Calculated properties

optB88-vdW run on K3ScTa2O9 in P-3m1 finished: near-Fermi-level density of states (DOS, window half-width ≈ 0.4 eV) = 0.540 states/eV per atom
hybrid DFT (HSE06) run on monoclinic Al3B2P4As in Cm (remark: doubtful) finished: direction-averaged hole mass mh (harmonic mean) = 0.339 m₀